First-principles data

*CH₂CHCHCH₂ → *CH₂CHCCH₂ + *H over Ru(101̄5)
functional: rev-vdW-DF2
stretched C-H bond length in the TS geometry (bond breaking): 1.63 Å
magnitude of the imaginary frequency at the transition state in the rigid-slab approximation: 827 1/cm
Bader charge on the adsorbate in the transition state (net): -0.62 e
ZPE difference between transition state and initial state: -0.20 eV

reaction Rh(C2H4)2(acac)* → Rh(CH3C(O)CHC(CH2)O)(C2H4)2* + H* on Rh(111) precovered with 23.5 B per nm², 1.57 nm² cell, acac: acetylacetonate
functional: rev-vdW-DF2
remark: the layer has a lower arrangement that the search missed; the search may have missed a lower arrangement of the layer
stretched C-H bond length in the TS geometry (bond breaking): 1.71 Å
magnitude of the imaginary frequency at the transition state in the rigid-slab approximation: 946 1/cm
Bader charge on the adsorbate in the transition state (net): -0.29 e
ZPE difference between transition state and initial state: -0.15 eV